First-principles data

HSE06 on r2SCAN geometries run on InGaZnO₄ quenched into the amorphous state at 270 K ps⁻¹, O atom (bonded to 2 In and 1 Zn; 2.88 Å from the defect) at an O vacancy (charge 0; the missing O was bonded to 2 In and 1 Ga; nearest metals In at 1.7 Å, In at 1.8 Å, Ga at 2.4 Å, Ga at 3.5 Å and In at 3.7 Å) (remark: such values missed their lab check; a learned potential made the glass; includes a lasting rearrangement of the glass) finished: ¹⁷O quadrupole coupling C_Q (eQV_zz/h) = -5.92 MHz